Computed values

According to r2SCAN on r2SCAN+rVV10 geometries, a surface O atom (bonded to 2 Hf, and to B of the adsorbate; level with the adsorbate-free surface's top heavy atom) beside intact adsorbed BF3 on bare monoclinic HfO2(001) (coverage 0.95 per nm²) (remark: the surface is metastable, as it has a lower form; partly dissociated, with a bond stretched by over 18%; at best metastable, as a reacted form is lower; a bond of the surface opens) has an O Bader charge (ground state) of -1.47 e and an atoms-in-molecules (AIM) charge on O with the core vacancy present and its charge counted of -0.85 e.